formula, system, theory, remark, log10 of the Eyring rate constant per bond (s⁻¹) at 80 °C and 1 M etchant, log10 of the Eyring rate constant per bond (s⁻¹) at 160 °C and 1 M etchant
acid hydrolysis of the Si–O bond in the SiO₂ cluster model Si(OSiH₃)(OH)₂-OSiH₃ by aqueous H₃O⁺, "1 further explicit water, etchant at 1 mol/L, associative path", ωB97M-V/C-PCM//B3LYP-D4, this method missed its lab check; the change with temperature is unreliable; with so few waters the barrier may be far off, 0.7, 1.4
the aqueous cleavage of the Mo-O bond of MoO2(OH)-OMoO2OH (a cluster model of MoO3) by H3PO4, "3 further explicit waters, etchant at 1 mol/L, a path on which the metal first binds the new group", ωB97M-V/C-PCM//B3LYP-D4, "this method missed its lab check; the change with temperature is unreliable; the metal has fewer neighbors than in many solids, so may react far more easily than its film; the metal may hold too few waters; ωB97M-V's barriers on metals are below measured ones; forms with a further bridge, which can be much lower, were left out", 6.4, 7.7